Calculated properties

Compound; System; Theory; Remark; Nuclear quadrupole coupling constant C_Q of ¹⁷O [MHz]
InGaZnO4 with an amorphous structure; "O atom (bonded to 3 Ga; 3.64 Å from the defect) at interstitial H (charge +1; as a hydroxyl; nearest metals Zn at 2.5 Å, Ga at 2.5 Å, In at 2.6 Å, In at 3.4 Å and In at 3.4 Å)"; HSE06 on r2SCAN geometries; "such values missed their lab check; a learned potential made the glass"; 5.02